Ir2NbGa (I4/mmm) was studied in r2SCAN, where its resistivity at 300 K of a square wire 8 nm wide in r2SCAN equals 26.0 μΩ cm.

Na5H(OH)4 (C2) was studied in r2SCAN, where its electronic permittivity equals 2.38, its lowest optical vibration at Γ equals 107 cm⁻¹, its highest vibration at Γ, with the longitudinal shift equals 3700 cm⁻¹ and its mean frequency of the polar vibrations equals 206 cm⁻¹.